{"compound": "cobalt oxyfluoride", "space_group": "No. 31", "method": "HSE06 hybrid DFT", "HSE06 mean altermagnetic band splitting [eV]": 0.0673}
{"compound": "alpha-Cu3V2O8", "space_group": "P-1", "method": "a test of r2SCAN+U's magnetic order (no splitting calculated)", "remark": "not an altermagnet", "HSE06 mean altermagnetic band splitting [eV]": 0.000}